Cu2MoO7W in P-1, No. 2
functional: CAM-B3LYP
theoretical E_gap: 3.9 eV